The (104) surface plane of tetragonal MnFe3Si8 (#123) (outermost layer 4 Si, subsurface MnFe3) was studied in r2SCAN, where its out-of-plane displacement of outer silicon atoms (positive away from the slab centre) equals -0.11 Å. Germanium incorporated on the aluminum sublattice (GeAl) in cubic MgTiIrAl (#216) (growth conditions giving the lowest defect formation energy) was studied in r²SCAN with HSE06 band edges, where its formation energy ΔE_f with the Fermi level at the center of the bandgap equals 1.19 eV. Within HSE06, the (100) surface of type-II clathrate Ge (Fd-3m) (ending in 2 Ge over 4 Ge, from the bulk band edges) is found to have a VBM depth below vacuum of 5.7 eV. Measurements on Ge (phase not stated) find an ionisation energy of 4.8 eV (photothreshold). Within r²SCAN with HSE06 band edges, aluminum incorporated on the titanium sublattice (AlTi) in tetragonal Sm2Ti2O5S2 (#139) (remark: 4f levels left out) is found to have a (-/0) charge transition level above the VBM of 0.01 eV and a (-/0) charge transition level below the CBM of 1.97 eV. Oxygen incorporated on the sulfur sublattice (OS) in shandite Co3InSnS2 was studied in r²SCAN with HSE06 band edges, where its number of singly occupied orbitals in the +1 charge state equals 1 and its number of singly occupied orbitals in the 0 charge state equals 0.00. The (010) surface plane of orthorhombic Li2Sm2Ge3 (#63) (outermost layer 2 Li, subsurface Ge) was studied in r2SCAN, where its work function φ equals 3.2 eV. Within HSE06, fluorine incorporated on the oxygen sublattice (FO) in delafossite copper indium oxide (#166) is found to have a (0/+) charge transition level above the VBM of 1.59 eV and a (0/+) charge transition level below the CBM of 0.10 eV. The (10-12) surface plane of hexagonal V5P3 (#193) (outermost layer P, subsurface V) was studied in r2SCAN, where its local moment on the vanadium atoms nearest the surface equals 0.04 Bohr magnetons. Within HSE06, the (001) surface of CaSn2F6 (P-1) (ending in F over Sn, from the bulk band edges) is found to have a VBM depth below vacuum of 6.1 eV. Magnesium incorporated on the lutetium sublattice (MgLu) in orthorhombic Na2LuMoO4(PO4) (#73) (growth conditions giving the lowest defect formation energy) was studied in r²SCAN with HSE06 band edges (remark: further charges may be stable), where its formation energy ΔE_f with the Fermi level at the center of the bandgap equals 0.55 eV. A neutral vacant oxygen site (VO) in monoclinic sulfur trioxide (#14) (in the oxygen-rich limit, 4e position at fractional coordinates 0.29, 0.2, 0.44) was studied in r²SCAN+rVV10, where its defect formation energy equals 1.8 eV. Within r2SCAN, the (001) surface of LaPdGa (Pnma) (ending in La over Pd) is found to have a work function φ of 2.8 eV. Within r2SCAN, the (110) surface plane of monoclinic Sr5Si2N6 (#15) (outermost layer N, subsurface Sr) is found to have a specific surface energy of 1.0 J m-2. The (001) surface plane of K2NiF4-type rubidium tetrachlorocadmate (outermost layer Cl, subsurface Rb, from the bulk band edges) was studied in HSE06, where its VBM depth below vacuum equals 6.9 eV. A chemically disordered alloy of Gd0.75Y0.25TaO4 (#15) was studied in r2SCAN, where its formation energy per atom equals -3.5 eV per atom. Within HSE06, yttrium incorporated on the barium sublattice (YBa) in NiAs-type barium oxide (remark: further charges may be stable) is found to have a (0/+) charge transition level above the VBM of 3.79 eV and a (0/+) charge transition level below the CBM of 0.02 eV. Within HSE06, the (101) surface plane of tetragonal Cu2InAlSe4 (#82) (outermost layer Cu, subsurface Se, from the bulk band edges) is found to have a VBM depth below vacuum of 5.8 eV. Antimony incorporated on the selenium sublattice (SbSe) in orthorhombic CsAs2Se3 (#62) (4c (0.09, 0.25, 0.59)) was studied in r²SCAN+rVV10 with HSE06 band edges, where its zero-phonon transition energy for electron capture by the q = 0 defect equals 1.23 eV, its reorganisation energy λ for electron capture by a centre of charge 0 equals 0.27 eV, its avg. phonon energy (e⁻ capture at q = 0) equals 18 meV, its lower bound on the electron–phonon coupling strength (Huang–Rhys S) for electron capture at defect charge 0 equals 15.0, its classical electron capture barrier for charge state 0 equals 0.84 eV and its vertical emission energy for radiative electron capture by the 0 state equals 0.96 eV. The (100) surface plane of cubic chromium monogermanide (#198) (outermost layer Cr, subsurface Ge) was studied in r2SCAN, where its out-of-plane displacement of outer chromium atoms (positive away from the slab centre) equals -0.23 Å. Within HSE06, N on Se's site in CdZnSe2 (R3m) (site 3a at 0 0 0.62) is found to have a (-/0) charge transition level above the VBM of 0.09 eV and a (-/0) charge transition level below the CBM of 1.64 eV. Within r2SCAN, an interstitial lithium atom (Li_i) in m-hafnium oxide is found to have a metastable (0/+) charge transition level above the VBM of 4.58 eV. Within r²SCAN with HSE06 band edges, iron incorporated on the aluminum sublattice (FeAl) in w-aluminum nitride (growth conditions giving the lowest defect formation energy) is found to have a formation energy ΔE_f with the Fermi level at the center of the bandgap of 1.44 eV. A phosphorus self-interstitial (P_i) in rhombohedral Li4SrP2 (#166) was studied in r²SCAN with HSE06 band edges (remark: further charges may be stable), where its (2+/3+) charge transition level above the VBM equals 0.25 eV, its (2+/3+) charge transition level below the CBM equals 1.41 eV, its (0/2+) charge transition level above the VBM equals 0.32 eV, its (0/2+) charge transition level below the CBM equals 1.33 eV, its (-/0) charge transition level above the VBM equals 0.54 eV and its (-/0) charge transition level below the CBM equals 1.11 eV. The (010) surface plane of Tutton salt Rb2Mn(SO4)2·6H2O (outermost layer O, subsurface H) was studied in r²SCAN+U, where its specific surface energy equals 0.3 J m-2.